Calculated properties

We ran r²SCAN on CoNiRu (space group C2/m, no. 12) and found that its cell volume per atom is 11.8 Å³ per atom.
We ran r²SCAN+D3(BJ) on manganese(II) fluorosulfate (MnS2O6F2) (space group P-3, no. 147) and found that its maximum local spin moment is 4.444 Bohr magnetons.